Computed values

atomic Cl adsorbed on Si-terminated TaSi2(10-12) precovered with 7.9 CH3 per nm², 1.53 nm² cell / optB88-vdW//rev-vdW-DF2 (remark: the same calculation in rev-vdW-DF2 missed its lab check on clean surfaces; the surface itself rearranges; the layer has a lower arrangement that the search missed) / binding energy to the surface (negative if bound) -3.71 eV / weakening of adsorption relative to the clean surface (positive if weaker) -0.14 eV
SiH3Cl on nickel-terminated δ-Ni2Si(100) (axes b < a < c) with a pre-existing CH2CHCH2 coverage of 2.9 per nm², 1.05 nm² cell / RPBE//rev-vdW-DF2 (remark: the same calculation in rev-vdW-DF2 missed its lab check on clean surfaces; the layer rearranges into a higher form than its reference, and a lower one may exist) / binding energy to the surface (negative if bound) -0.13 eV
otherwise bare (001) surface of tetragonal β-Mo2N-type W2N with adsorbed SiH2Cl2, coverage 0.68 per nm², intact / vdW-DF2 (remark: the same calculation in r2SCAN+rVV10 missed its lab check; the surface is metastable, as it has a lower form; at best metastable, as a reacted form is lower in r2SCAN+rVV10) / ΔE_ads (negative means binding) -0.55 eV
Ir(acac)(CO)2 adsorbed on Ir(111) precovered with 7.4 O per nm², 1.61 nm² cell, acac: acetylacetonate / rev-vdW-DF2 (remark: this method missed its lab check on clean surfaces) / binding energy to the surface (negative if bound) -1.84 eV / weakening of adsorption relative to the clean surface (positive if weaker) 1.14 eV